crystal  symmetry  system  method  surface formation energy [J/m²]
ZnPdSc  #63  (011) face  DFT (r2SCAN)  1.40